transition-state theory on rev-vdW-DF2//r²SCAN+rVV10 gives the reaction [C6H5N]H* + Hf(NMe2)4 → [C6H5N]Hf(NMe2)3* + HNMe2 (Hf(NMe2)4 = tetrakis(dimethylamido)hafnium) at a full inhibitor layer of aniline (bound by aniline + OH* → C6H6N* + H2O; 4.2 per nm²), less one molecule per cell, on amorphous HfO2 surface with an OH density of 6.7 nm⁻² (in-plane cell area 1.19 nm², pressure of the gas 10 Pa) (remark: not checked against measurements; one patch of a glass that a learned potential made; with estimated vibrations) a log10 of the surface reaction rate constant relative to the adsorbed state, k in s⁻¹, T = 250 °C of -2.5.
transition-state theory on rev-vdW-DF2//r²SCAN+rVV10 predicts that the reaction [CHO2]* + MoCl5 → Cl* + [CHO2]MoCl4 at a full inhibitor layer of HCOOH (bound by HCOOH + NH2* → CHO2* + NH3; 4.3 per nm²) on a-Si3N4 with 4.3 NH2/nm² and 4.3 NH/nm² (in-plane cell area 1.16 nm², pressure of the gas 10 Pa) (remark: not checked against measurements; its edge-sharing tetrahedra may be unusually reactive; one patch of a glass that a learned potential made; the slab has a lower form; with estimated vibrations) has a log10 of the surface reaction rate constant relative to the adsorbed state, k in s⁻¹, T = 400 °C of -3.2.
transition-state theory on optB88-vdW//r²SCAN+rVV10 predicts that the reaction SiMe2(nOct)(NMe2) → SiMe2(nOct)* + NMe2* (SiMe2(nOct)(NMe2) = (dimethylamino)dimethyl(octyl)silane) on amorphous Al2O3 surface with an OH density of 7.2 nm⁻² (in-plane cell area 2.22 nm², pressure of the gas 10 Pa) (remark: r2SCAN+rVV10 missed its lab check on sticking probabilities; a lower path may exist; crowded by its periodic images; one patch of a glass that a learned potential made; the slab has a lower form; with estimated vibrations) has a log10 of the surface reaction rate constant relative to the adsorbed state, k in s⁻¹, T = 250 °C of -6.5.
transition-state theory on rev-vdW-DF2//r²SCAN+rVV10 gives the reaction PhCOOH → C7H5O2* + H* (by O-H scission, opening one of the surface's Si-O bonds; PhCOOH = benzoic acid) on methylated a-SiO2 slab modeling SiOCH, bearing 2.8 Si-CH3 groups and 1.4 OH groups per nm² (in-plane cell area 1.45 nm², pressure of the gas 10 Pa) (remark: this method missed its lab check on sticking probabilities; one patch of a glass that a learned potential made; the slab may have a lower form; with estimated vibrations) a log10 of the surface reaction rate constant relative to the adsorbed state, k in s⁻¹, T = 250 °C of -2.9.
transition-state theory on optB88-vdW//r²SCAN+rVV10 predicts that the reaction HfCp(NMe2)3 → Hf(C5H5)(NMe2)2* + NMe2* (HfCp(NMe2)3 = (cyclopentadienyl)tris(dimethylamido)hafnium) at a full inhibitor layer of bis(dimethylamino)dimethylsilane (bound by SiMe2(NMe2)2 → SiC4H12N* + C2H6N*; 1.3 per nm²) on clean W(110) (in-plane cell area 1.48 nm², pressure of the gas 10 Pa) (remark: not checked against measurements; an unconfirmed saddle; the inhibitors move aside, over an unknown barrier; with estimated vibrations) has a log10 of the surface reaction rate constant relative to the adsorbed state, k in s⁻¹, T = 250 °C of -19.6.
transition-state theory on optB88-vdW//r²SCAN+rVV10 gives the reaction [C4H4S]* + Ru(tmm)(CO)3 → [C4H4S]Ru(tmm)(CO)2* + CO (Ru(tmm)(CO)3 = tricarbonyl(trimethylenemethane)ruthenium) at a full inhibitor layer of thiophene (bound by thiophene → C4H4S*; 2.5 per nm²) on bare Ru(0001) (1.57 nm² cell, gas at 10 Pa) (remark: not checked against measurements; an unconfirmed saddle; with estimated vibrations) a log10 of the surface reaction rate constant relative to the adsorbed state, k in s⁻¹, T = 250 °C of 5.4.
transition-state theory on rev-vdW-DF2//r²SCAN+rVV10 gives the reaction Hf(NEtMe)4 → Hf(NEtMe)3* + NEtMe* (Hf(NEtMe)4 = tetrakis(ethylmethylamido)hafnium) at a full inhibitor layer of pyridine (bound by pyridine → C5H4N* + ½ H2; 4.7 per nm²) on clean Cu(111) (in-plane cell area 1.48 nm², pressure of the gas 10 Pa) (remark: not checked against measurements; a surface atom is drawn up, over an unknown barrier; from a constrained structure, not a true saddle; with estimated vibrations) a log10 of the surface reaction rate constant relative to the adsorbed state, k in s⁻¹, T = 250 °C of -22.4.
transition-state theory on rev-vdW-DF2//r²SCAN+rVV10 predicts that the reaction [C4H9S]* + Ru(chd)(CO)3 → [C4H9S]Ru(chd)(CO)2* + CO (Ru(chd)(CO)3 = tricarbonyl(1,3-cyclohexadiene)ruthenium) at a full inhibitor layer of butanethiol (bound by BuSH → C4H9S* + ½ H2; 5.6 per nm²), less one molecule per cell, on pristine (100) surface of TiN (in-plane cell area 1.78 nm², pressure of the gas 10 Pa) (remark: not checked against measurements; a higher saddle may lie on the way; an unconfirmed saddle; the reference layer relaxed to a lower form; with estimated vibrations) has a log10 of the surface reaction rate constant relative to the adsorbed state, k in s⁻¹, T = 250 °C of -16.0.